Sb4Se3Te3 (010) surface (No. 12), 8.3 Å thick film; GGA-PBE (remark: doubtful: it includes the strain energy of another functional's geometry); surface energy γ 0.24 J/m²
intermetallic AgCuSn (No. 139); GGA-PBE; wavenumber of the lowest-lying optical phonon at the Brillouin zone centre (negative if imaginary) 57.76 cm^-1
Hg3Zn2CdS3Se3 (P31m), neutral S-on-Se antisite, 36-atom cell, from the pure elements; MACE-MPA-0+D3(BJ) (machine-learned potential); E_form -0.16 eV
lanthanum silver zinc arsenide (LaAgZnAs2) (No. 156), (11-20) face, 4.3 Å thick film; PBE+D3(BJ); ionisation energy 3.85 eV
2H-WSSe (No. 186), Se-site Sb, substituted fraction x = 1/8; LDA (remark: doubtful); net magnetic moment of the simulation cell (spin only) 0.001 μ_B; largest local spin magnetic moment μ_spin 0.000 μ_B
anhydrite (CaSO4) (Cmcm), (100) surface, 3.5 Å film; GGA-PBEsol; conduction band minimum below the vacuum level 1.97 eV
In3Ga2As5 (Cm), (11-20) surface, 8.4 Å film; r²SCAN; surface energy γ 0.56 J/m²
barium zinc arsenide (BaZn2As2), slab model of the (101) surface, slab thickness of about 8 Å, indexed in the ordered cell, As atoms nearest the surface replaced with P; GGA-PBEsol; mean distance to the closest neighbouring atom 2.573 Å; thickness between the outermost atoms 6.448 Å; distance from a substituent to the closest unsubstituted atom of the slab 2.340 Å
orthorhombic PtSi (Pnma), (001) surface, 6.0 Å film; GGA-PBE; mean distance to the closest neighbouring atom 2.427 Å; height difference between the highest and lowest nuclei in the film 4.915 Å; min. internuclear distance 2.407 Å
tantalum niobium carbide (TaNbC2) (No. 187), (11-20) face, 6.0 Å thick film; LDA; work function 4.05 eV
rocksalt scandium nitride (110) surface, 16.0 Å thick film; r²SCAN (remark: doubtful: it includes the strain energy of another functional's geometry); surface energy γ 2.96 J/m²
MgAg2La, (110) film, about 10 Å thick (on the ordered crystal's own axes); RPBE; electronic density of states near the Fermi level (within about 0.2 eV) 0.846 states/eV per atom
sodium sulphide (Na2S) (No. 62), (001) face, 12.5 Å thick film; GGA-PBEsol; mean distance to the closest neighbouring atom 2.714 Å; height difference between the highest and lowest nuclei in the film 10.81 Å; min. internuclear distance 2.645 Å
aluminum nitride (AlN), slab model of the (110) surface, about 11 Å thick, with boron in place of the outermost aluminum; PW91; calculated direct band gap 1.505 eV
BiSbSe3 (No. 160), 2D form, number of layers: 2; LDA; conduction band minimum below the vacuum level 5.38 eV
KNaTe (Pnma), (001) surface, 18.8 Å film; PBE0@PBE; calculated direct band gap 3.212 eV
K2ClBr (110) surface (No. 123), 13.1 Å thick film; GGA-PBE; mean distance to the closest neighbouring atom 3.221 Å; height difference between the highest and lowest nuclei in the film 10.10 Å; min. internuclear distance 3.145 Å
cadmium zinc oxide (CdZn5O6) (No. 156), Zn-site Ni (site 1 of 5), substituted fraction x = 1/15; GGA-PBE; a-axis length 3.320 Å; unit-cell edge length c 16.30 Å; average distance from the dopant site to its 4 nearest neighbors 1.953 Å; volume change per atom -0.279 %
Ag2NiSn (Pmn21); r²SCAN (remark: doubtful: it includes the strain energy of another functional's geometry); E_f 0.10 eV per atom
2H-molybdenum disulphide (No. 194), neutral interstitial Li, in the sulfur-rich limit, using a cell of 24 atoms; GGA-PBE (remark: doubtful: it includes the strain energy of another functional's geometry); E_form -0.36 eV
gallium aluminum nitride (GaAl5N6) (No. 157), N-site Si (site 2 of 3), substituted fraction x = 1/18; r²SCAN; ΔE_sub 8.40 eV
SrPbTi2O6 (I4mm); RPBE; calculated largest E_g near the Fermi energy 2.104 eV; calculated ε(lowest unoccupied) − ε(highest occupied) 2.104 eV [expt.: Pb0.5Sr0.5TiO3 (alloy): optical gap = 3.55 eV (film)]
GaAlNAs (No. 156); MACE-MPA-0 (machine-learned potential); volume per atom 16.7 A^3/atom
SnGe5N8 (R-3m), S substituting for N (next to 4 Ge), 1 in 16; GGA-PBE; a-axis length 6.039 Å; unit-cell edge length c 15.19 Å; average distance from the dopant site to its 4 nearest neighbors 2.347 Å; volume change per atom 5.415 %
BC15, sheet, close pair; HSE06+D3(BJ); ionisation energy 6.38 eV
zincblende cadmium selenide (110) surface, 13.2 Å thick film; PBE+D3(BJ); conduction band minimum below the vacuum level 4.59 eV [expt.: CdSe (wurtzite, P63mc): electron affinity = 4.95 eV (300 K)]
intermetallic RhRu2 (10-10) surface (No. 164), 11.7 Å thick film; LDA; surface energy γ 3.57 J/m²
In2SbBi (No. 99); PBE+D3(BJ); volume per atom 28.4 A^3/atom
manganese selenite (MnSeO3) (No. 62), (100) face, 6.0 Å thick film; LDA (remark: not the ground state); ionisation energy 5.49 eV
tantalum vanadium niobium nitride (TaVNb4N6) (No. 189); PET-MAD-S 1.6 (machine-learned potential); Θ_D (elastic) 714.4 K
Pd4Te7Se (No. 146); GGA-PBEsol; ρ_calc 8.371 g/cm³; mean distance to the closest neighbouring atom 2.676 Å; a-axis length 9.180 Å; unit-cell edge length c 11.40 Å; average distance from Se to its 4 nearest neighbors 2.693 Å; average distance from Te to its 4 nearest neighbors 2.764 Å
gallium aluminum oxide (GaAlO3), slab model of the (100) surface, slab thickness of about 12 Å, indexed in the ordered cell, Al atoms nearest the surface replaced with Sc; GGA-PBE; conduction band minimum below the vacuum level 3.21 eV